MnZr₈Hf₂Sb₅ (space group I422), (110) facet; r2SCAN; surface energy per unit area 1.45 J/m^2
ThAs₂ (space group Pnma), (111) facet; r2SCAN; surface energy per unit area 1.03 J/m^2
Nb2S (space group P4/nmm), (001) surface; r2SCAN+rVV10; surface energy per unit area 0.35 J/m^2
D03 Fe₃Si, (210) facet; r2SCAN; surface energy per unit area 2.26 J/m^2
Ca5Ni2Sb (space group I4/mcm), (001) surface, no spin; PBEsol; surface energy per unit area 0.66 J/m^2
Sn₂CdMgP₄ (space group I-4), (110) facet; r2SCAN; surface energy per unit area 0.75 J/m^2
Al₂Nb₃HfC₂ (space group P3m1), (0001) facet; r2SCAN; surface energy per unit area 2.23 J/m^2
Au₃AlN₂₀O₅₆ (space group P-1), (11-1) facet; r2SCAN+rVV10 (remark: may be polar); surface energy per unit area 0.30 J/m^2
MgPdSi (space group P63/mmc), (0001) surface; r2SCAN; surface energy per unit area 0.85 J/m^2
Al₂Ga₂GeO₈ (space group C2/m), (20-1) facet; r2SCAN; surface energy per unit area 1.13 J/m^2
GaCd₃O₄ (space group Pmn2₁), (101) facet; r2SCAN; surface energy per unit area 0.66 J/m^2
TmCuMo2O8 (space group P2/c), (010) surface; r2SCAN; surface energy per unit area 0.45 J/m^2
ScTi2N2 (space group P-3m1), (01-13) surface; r2SCAN+rVV10; surface energy per unit area 2.00 J/m^2
ilmenite KSbO₃, (0001) facet; r2SCAN; surface energy per unit area 0.27 J/m^2
Li4OBr2 (space group I4/mmm), (001) surface; r2SCAN+D4; surface energy per unit area 0.17 J/m^2
InZn₂AgTe₄ (space group I-4), (102) facet; r2SCAN+rVV10; surface energy per unit area 0.42 J/m^2
CaLi₂SiO₄ (space group I-42m), (001) facet; r2SCAN (remark: may be polar); surface energy per unit area 2.23 J/m^2
TaHfSe (space group P4/nmm), (001) facet; r2SCAN+rVV10; surface energy per unit area 0.28 J/m^2
Zr4MnCu (space group P4/mcc), (210) surface; r2SCAN; surface energy per unit area 1.98 J/m^2
GaReV₆ (space group Pm-3), (100) facet; r2SCAN; surface energy per unit area 2.76 J/m^2
Sc4Ir7Ge6 (space group Im-3m), (321) surface; r2SCAN; surface energy per unit area 2.00 J/m^2
PdBaAs₂ (space group Cmcm), (151) facet; r2SCAN; surface energy per unit area 0.66 J/m^2
Bi₂SrO₆ (space group P-31m), (2-1-12) facet; r2SCAN; surface energy per unit area 0.83 J/m^2
ZrTaCo4 (space group F-43m), (111) surface; r2SCAN; surface energy per unit area 2.55 J/m^2